Relaxed structures from a DFT study of the step O-H* + SiPh(OMe)3 → O-SiPh(OMe)2* + MeOH on hydroxylated α-Al2O3(0001), with 15.3 bridging OH per nm²

They can include metastable forms, forms that only their symmetry keeps from distorting, and reference structures, such as a clean host or a free molecule. Many lattices were held, and may come from another functional. Learned potentials proposed many of the starting structures, and made any amorphous part.

A slab (49 Al, 8 C, 31 H, 86 O and 1 Si atoms), relaxed in r2SCAN+rVV10 with the first 35 atoms held:
175
Lattice="12.5758 0 0 -6.2879 10.891 0 0 0 21" pbc="T T F"
Al 0.001 0 4.75
Al 8.085 1.556 4.75
Al 3.594 3.112 4.75
Al -0.897 4.668 4.75
Al 7.187 6.224 4.75
Al 2.696 7.78 4.75
Al -1.796 9.335 4.75
O 11.002 0.59 4.887
O 1.299 1.069 4.887
O 3.871 1.453 4.887
O 6.511 2.146 4.887
O 9.383 2.625 4.887
O -0.621 3.009 4.887
O 2.019 3.702 4.887
O 4.892 4.181 4.887
O 7.464 4.565 4.887
O -2.472 5.258 4.887
O 0.401 5.737 4.887
O 2.972 6.121 4.887
O 5.612 6.814 4.887
O -4.091 7.293 4.887
O -1.519 7.677 4.887
O 1.121 8.369 4.887
O 3.994 8.848 4.887
O 6.565 9.233 4.887
O -3.37 9.925 4.887
O -0.498 10.404 4.887
O 2.074 10.788 4.887
Al 5.39 1.038 5.752
Al 0.899 2.594 5.752
Al 8.984 4.149 5.752
Al 4.492 5.705 5.752
Al 0.001 7.261 5.752
Al -4.49 8.817 5.752
Al 3.594 10.373 5.752
Al 2.695 0.519 6.028
Al 10.78 2.075 6.029
Al 6.289 3.632 6.029
Al 1.798 5.188 6.031
Al -2.695 6.742 6.029
Al 5.39 8.299 6.031
Al 0.899 9.855 6.028
O 4.276 0.067 7.025
O 6.79 0.56 7.026
O 9.6 0.932 7.028
O -0.215 1.623 7.029
O 2.297 2.115 7.026
O 5.108 2.488 7.027
O 7.87 3.179 7.03
O 10.381 3.671 7.025
O 0.617 4.046 7.03
O 3.375 4.736 7.034
O 5.889 5.226 7.024
O 8.7 5.6 7.027
O -1.111 6.288 7.031
O 1.399 6.783 7.029
O 4.203 7.152 7.035
O 6.97 7.847 7.028
O -3.093 8.338 7.024
O -0.28 8.71 7.028
O 2.476 9.403 7.03
O 4.991 9.895 7.027
O -4.774 10.268 7.027
Al 0.002 0 7.902
Al 8.088 1.555 7.901
Al 3.596 3.11 7.898
Al -0.897 4.665 7.899
Al 7.185 6.222 7.898
Al 2.692 7.783 7.905
Al -1.794 9.334 7.894
Al 5.392 1.038 8.354
Al 0.897 2.594 8.356
Al 8.982 4.151 8.356
Al 4.483 5.708 8.365
Al -0.001 7.261 8.36
Al -4.495 8.818 8.355
Al 3.593 10.374 8.359
O 8.362 0.122 9.211
O 11.188 0.481 9.215
O 1.113 0.967 9.213
O 3.874 1.676 9.207
O 6.699 2.034 9.214
O 9.198 2.521 9.214
O -0.624 3.237 9.202
O 2.208 3.581 9.216
O 4.71 4.075 9.209
O 7.466 4.789 9.211
O -2.285 5.147 9.211
O 0.227 5.644 9.231
O 2.945 6.337 9.235
O 5.802 6.701 9.206
O 8.298 7.188 9.208
O -1.527 7.899 9.202
O 1.306 8.249 9.229
O 3.806 8.74 9.203
O 6.565 9.46 9.209
O -3.186 9.816 9.207
O -0.684 10.299 9.202
Al 2.697 0.518 10.126
Al 10.783 2.078 10.133
Al 6.296 3.63 10.13
Al -2.701 6.741 10.13
Al 5.397 8.302 10.138
Al 0.901 9.851 10.131
Al 1.803 5.16 10.157
Al 12.556 0.023 10.473
Al 8.065 1.573 10.47
Al 3.584 3.124 10.462
Al -0.914 4.693 10.461
Al 7.162 6.248 10.465
Al 2.691 7.794 10.474
Al -1.822 9.356 10.453
O 6.933 0.44 11.346
O 9.608 1.106 11.316
O 5.123 2.653 11.312
O 0.622 4.227 11.3
O 8.704 5.769 11.315
H -0.62 6.893 11.347
O 4.25 7.328 11.257
O -2.943 8.226 11.349
O -0.28 8.877 11.286
O 5.14 9.787 11.349
O -4.762 10.44 11.309
H 4.838 0.589 11.385
O -0.418 1.551 11.372
O 2.466 1.994 11.367
H 0.333 2.17 11.389
O 7.666 3.097 11.376
O -2.036 3.563 11.357
H 8.422 3.71 11.397
O 3.186 4.646 11.358
O 6.045 5.109 11.358
H 3.93 5.275 11.371
O -1.321 6.22 11.362
O 6.778 7.773 11.369
H 7.538 8.381 11.385
O 2.279 9.32 11.368
H 3.039 9.93 11.394
O -2.214 10.876 11.366
O 1.639 6.699 11.543
H 7.28 0.149 12.194
H 9.772 1.377 12.219
H 2.915 1.663 12.15
H 5.289 2.93 12.213
H -1.625 3.277 12.177
H 0.75 4.482 12.225
H 6.463 4.82 12.173
H 8.866 6.067 12.21
H 4.331 7.397 12.212
H -2.556 7.986 12.196
H -0.158 9.139 12.201
H 5.498 9.465 12.18
H -4.594 10.693 12.216
Si 1.674 6.673 13.155
H 1.947 3.261 13.68
O 3.18 7.058 13.717
O 1.255 5.197 13.768
H 3.196 4.466 14.025
C 0.459 7.831 13.971
H 1.831 9.488 14.028
H -1.152 6.408 14.074
C 2.157 4.189 14.22
C -0.849 7.431 14.277
C 0.822 9.156 14.258
C -1.772 8.332 14.801
C -0.098 10.06 14.786
H 6.489 0.194 14.986
H -2.785 8.006 15.018
C -1.402 9.651 15.044
C 3.45 7.143 15.11
H 2.002 4.035 15.292
H 4.226 6.417 15.372
H 3.808 8.148 15.35
H -2.126 10.356 15.44
H 2.56 6.941 15.716

A slab (49 Al, 8 C, 31 H, 86 O and 1 Si atoms), relaxed in rev-vdW-DF2 with the first 35 atoms held:
175
Lattice="12.5758 0 0 -6.2879 10.891 0 0 0 21" pbc="T T F"
Al 0.001 0 4.75
Al 8.085 1.556 4.75
Al 3.594 3.112 4.75
Al -0.897 4.668 4.75
Al 7.187 6.224 4.75
Al 2.696 7.78 4.75
Al -1.796 9.335 4.75
O 11.002 0.59 4.887
O 1.299 1.069 4.887
O 3.871 1.453 4.887
O 6.511 2.146 4.887
O 9.383 2.625 4.887
O -0.621 3.009 4.887
O 2.019 3.702 4.887
O 4.892 4.181 4.887
O 7.464 4.565 4.887
O -2.472 5.258 4.887
O 0.401 5.737 4.887
O 2.972 6.121 4.887
O 5.612 6.814 4.887
O -4.091 7.293 4.887
O -1.519 7.677 4.887
O 1.121 8.369 4.887
O 3.994 8.848 4.887
O 6.565 9.233 4.887
O -3.37 9.925 4.887
O -0.498 10.404 4.887
O 2.074 10.788 4.887
Al 5.39 1.038 5.752
Al 0.899 2.594 5.752
Al 8.984 4.149 5.752
Al 4.492 5.705 5.752
Al 0.001 7.261 5.752
Al -4.49 8.817 5.752
Al 3.594 10.373 5.752
Al 2.695 0.519 6.05
Al 0.899 9.855 6.05
Al 10.78 2.074 6.051
Al 6.289 3.632 6.051
Al 1.797 5.188 6.052
Al -2.694 6.742 6.051
Al 5.39 8.299 6.053
O 4.274 0.068 7.048
O 6.79 0.558 7.047
O 9.602 0.934 7.05
O 2.298 2.112 7.047
O 5.11 2.489 7.048
O 10.381 3.669 7.046
O 5.889 5.224 7.046
O 8.702 5.602 7.049
O 6.968 7.847 7.049
O -3.093 8.336 7.045
O -0.278 8.712 7.049
O 4.992 9.892 7.049
O -4.773 10.27 7.049
O -0.217 1.623 7.051
O 7.867 3.179 7.052
O 0.619 4.047 7.051
O 3.373 4.737 7.055
O -1.114 6.289 7.053
O 1.399 6.781 7.051
O 4.205 7.154 7.057
O 2.474 9.403 7.052
Al 0.002 -0.001 7.933
Al 8.089 1.555 7.931
Al 3.596 3.11 7.928
Al -0.897 4.664 7.929
Al 7.185 6.222 7.929
Al 2.692 7.782 7.936
Al -1.794 9.334 7.925
Al 5.392 1.037 8.386
Al 0.897 2.594 8.388
Al 8.982 4.151 8.388
Al 4.483 5.708 8.397
Al -0.001 7.261 8.391
Al -4.495 8.818 8.388
Al 3.594 10.372 8.391
O -0.625 3.235 9.245
O 5.801 6.703 9.25
O -1.528 7.898 9.245
O 3.808 8.739 9.248
O -0.681 10.298 9.246
O 8.361 0.12 9.254
O 11.187 0.482 9.261
O 1.115 0.966 9.257
O 3.873 1.674 9.252
O 6.698 2.036 9.257
O 9.2 2.521 9.258
O 2.208 3.582 9.257
O 4.713 4.074 9.252
O 7.465 4.788 9.255
O -2.285 5.148 9.255
O 0.229 5.643 9.274
O 2.943 6.336 9.278
O 8.3 7.188 9.253
O 1.306 8.25 9.272
O 6.564 9.459 9.254
O -3.187 9.818 9.251
Al 2.698 0.518 10.182
Al 10.784 2.079 10.186
Al 6.297 3.63 10.183
Al 1.804 5.158 10.209
Al -2.699 6.741 10.182
Al 5.396 8.301 10.192
Al 0.902 9.851 10.183
Al 12.555 0.024 10.534
Al 8.064 1.574 10.53
Al 3.584 3.124 10.52
Al -0.914 4.695 10.522
Al 7.162 6.249 10.526
Al 2.688 7.793 10.535
Al -1.823 9.356 10.514
O 4.251 7.309 11.321
O 6.919 0.441 11.414
O 9.611 1.09 11.383
O -0.41 1.56 11.443
O 2.452 1.998 11.434
O 5.127 2.637 11.378
O 7.673 3.104 11.448
O -2.047 3.565 11.429
O 0.627 4.211 11.361
O 3.195 4.655 11.424
O 6.034 5.11 11.427
H 3.947 5.294 11.429
O 8.708 5.752 11.38
O -1.314 6.23 11.43
H -0.605 6.914 11.408
O 6.784 7.779 11.442
O -2.957 8.228 11.417
O -0.276 8.858 11.351
O 2.286 9.328 11.438
O 5.127 9.787 11.422
O -4.759 10.425 11.377
O -2.207 10.883 11.439
H 4.855 0.603 11.457
H 0.351 2.186 11.455
H 8.439 3.724 11.468
H 7.554 8.395 11.457
H 3.057 9.943 11.462
O 1.623 6.703 11.617
H 2.904 1.668 12.23
H -1.618 3.268 12.249
H 6.465 4.812 12.246
H 7.284 0.145 12.264
H 9.773 1.379 12.293
H 5.294 2.929 12.286
H 0.765 4.467 12.298
H 8.873 6.056 12.285
H 4.326 7.389 12.288
H -2.562 7.978 12.27
H -0.148 9.123 12.277
H 5.503 9.454 12.253
H -4.593 10.696 12.291
Si 1.666 6.67 13.241
O 1.234 5.17 13.835
O 3.191 7.049 13.8
H 1.795 3.195 14.04
H 3.16 4.346 13.987
C 0.451 7.831 14.077
H 1.814 9.513 14.099
H -1.145 6.377 14.218
C 2.136 4.192 14.364
C -0.849 7.411 14.414
C 0.806 9.166 14.355
C -0.113 10.058 14.915
C -1.773 8.303 14.967
H 6.468 0.203 15.113
C 3.493 7.173 15.189
H -2.784 7.961 15.211
C -1.409 9.631 15.21
H 4.011 8.132 15.36
H 2.123 4.238 15.467
H 4.157 6.349 15.499
H -2.136 10.33 15.633
H 2.584 7.154 15.817

A slab (49 Al, 8 C, 31 H, 86 O and 1 Si atoms), relaxed in PBEsol with the first 35 atoms held:
175
Lattice="12.5758 0 0 -6.2879 10.891 0 0 0 21" pbc="T T F"
Al 0.001 0 4.75
Al 8.085 1.556 4.75
Al 3.594 3.112 4.75
Al -0.897 4.668 4.75
Al 7.187 6.224 4.75
Al 2.696 7.78 4.75
Al -1.796 9.335 4.75
O 11.002 0.59 4.887
O 1.299 1.069 4.887
O 3.871 1.453 4.887
O 6.511 2.146 4.887
O 9.383 2.625 4.887
O -0.621 3.009 4.887
O 2.019 3.702 4.887
O 4.892 4.181 4.887
O 7.464 4.565 4.887
O -2.472 5.258 4.887
O 0.401 5.737 4.887
O 2.972 6.121 4.887
O 5.612 6.814 4.887
O -4.091 7.293 4.887
O -1.519 7.677 4.887
O 1.121 8.369 4.887
O 3.994 8.848 4.887
O 6.565 9.233 4.887
O -3.37 9.925 4.887
O -0.498 10.404 4.887
O 2.074 10.788 4.887
Al 5.39 1.038 5.752
Al 0.899 2.594 5.752
Al 8.984 4.149 5.752
Al 4.492 5.705 5.752
Al 0.001 7.261 5.752
Al -4.49 8.817 5.752
Al 3.594 10.373 5.752
Al 2.695 0.519 6.042
Al 10.78 2.075 6.042
Al 6.289 3.632 6.042
Al 1.797 5.188 6.044
Al -2.694 6.742 6.043
Al 5.39 8.299 6.045
Al 0.899 9.854 6.042
O 4.275 0.068 7.039
O 6.789 0.557 7.038
O 9.602 0.932 7.04
O -0.217 1.625 7.041
O 2.297 2.113 7.037
O 5.111 2.488 7.037
O 7.868 3.18 7.041
O 10.38 3.669 7.037
O 0.62 4.047 7.042
O 3.374 4.738 7.045
O 5.888 5.224 7.036
O 8.703 5.601 7.038
O -1.113 6.29 7.044
O 1.397 6.781 7.041
O 4.206 7.153 7.047
O 6.968 7.848 7.039
O -3.094 8.336 7.036
O -0.278 8.711 7.04
O 2.475 9.404 7.042
O 4.99 9.892 7.039
O -4.772 10.269 7.039
Al 0.002 -0.001 7.918
Al 8.089 1.554 7.916
Al 3.597 3.11 7.913
Al -0.896 4.665 7.916
Al 7.185 6.222 7.914
Al 2.692 7.781 7.92
Al -1.794 9.333 7.911
Al 5.393 1.036 8.37
Al 0.897 2.595 8.373
Al 8.982 4.151 8.371
Al 4.482 5.708 8.381
Al 0 7.261 8.377
Al -4.496 8.818 8.371
Al 3.594 10.372 8.375
O 8.362 0.121 9.234
O 11.188 0.481 9.24
O 1.113 0.967 9.235
O 3.875 1.675 9.229
O 6.699 2.033 9.236
O 9.198 2.521 9.236
O -0.623 3.238 9.225
O 2.208 3.579 9.241
O 4.711 4.074 9.229
O 7.466 4.79 9.231
O -2.284 5.147 9.235
O 5.801 6.701 9.232
O 8.298 7.188 9.23
O -1.527 7.899 9.225
O 3.808 8.739 9.229
O 6.565 9.461 9.232
O -3.186 9.814 9.232
O -0.683 10.295 9.229
O 0.228 5.644 9.257
O 2.943 6.338 9.257
O 1.308 8.25 9.252
Al 2.697 0.517 10.149
Al 10.782 2.08 10.156
Al 6.297 3.631 10.153
Al 1.804 5.158 10.189
Al -2.702 6.74 10.154
Al 5.398 8.302 10.17
Al 0.902 9.85 10.159
Al 12.554 0.025 10.507
Al 8.064 1.574 10.503
Al 3.585 3.124 10.494
Al -0.915 4.697 10.499
Al 7.16 6.249 10.499
Al 2.693 7.796 10.506
Al -1.823 9.355 10.491
O 5.129 2.639 11.346
O 0.625 4.216 11.343
O 8.707 5.751 11.348
O 4.252 7.309 11.296
O -0.276 8.853 11.326
O -4.758 10.427 11.346
O 6.923 0.436 11.384
H 4.865 0.601 11.409
O 9.611 1.091 11.351
O -0.413 1.563 11.41
O 2.471 1.987 11.417
H 0.347 2.195 11.414
O 7.673 3.106 11.415
O -2.041 3.559 11.401
H 8.443 3.727 11.421
O 3.194 4.655 11.392
O 6.045 5.102 11.402
H 3.943 5.3 11.391
O -1.32 6.233 11.403
H -0.615 6.924 11.369
O 6.785 7.783 11.409
O -2.954 8.222 11.391
H 7.558 8.399 11.413
O 2.285 9.331 11.409
O 5.135 9.784 11.394
H 3.058 9.949 11.423
O -2.206 10.886 11.406
O 1.629 6.704 11.581
H 2.989 1.604 12.149
H 7.313 0.113 12.214
H 5.289 2.97 12.242
H -1.572 3.231 12.188
H 6.526 4.771 12.181
H 8.873 6.079 12.243
H -2.523 7.938 12.217
H 5.546 9.422 12.197
H -4.596 10.736 12.248
H 9.774 1.41 12.25
H 0.762 4.501 12.276
H 4.297 7.381 12.267
H -0.132 9.095 12.257
Si 1.679 6.666 13.201
H 2.061 3.274 13.617
O 1.249 5.169 13.79
O 3.204 7.042 13.752
H 1.814 9.512 14.025
C 0.479 7.813 14.072
H 3.202 4.518 14.192
C 2.155 4.172 14.252
H -1.073 6.325 14.299
C 0.831 9.145 14.351
C -0.783 7.363 14.497
C -0.048 10.001 15.016
C 3.494 7.192 15.132
H 6.534 0.146 15.222
C -1.666 8.219 15.154
H 1.902 3.92 15.297
H 4.156 8.065 15.268
C -1.302 9.54 15.413
H 4.014 6.294 15.516
H -2.648 7.851 15.473
H 2.58 7.353 15.735
H -1.997 10.211 15.929
